First-principles data

vacant Si site near the interface between a SiO₂ overlayer and Si₀.₇₅Ge₀.₂₅(001) constrained to the in-plane lattice of Si, located in Si₀.₇₅Ge₀.₂₅, interface 1 at a distance of 0.9 Å by r²SCAN (remark: one site in one model; the defect moves or rebonds away from this site; includes a wider rearrangement of the stack; the same calculation in HSE06 missed its lab check) → 0/-1 CTL relative to the Si₀.₇₅Ge₀.₂₅ VBM 0.45 eV